| formula | space group | system | method | density of electronic states g(E) within roughly 0.4 eV on either side of the Fermi level [states/eV per atom] |
|---|---|---|---|---|
| CaRhAl₅ | #123 | point defect Pb_Al (12-fold site), 1 in every 20 substituted | HSEsol | 0.266 |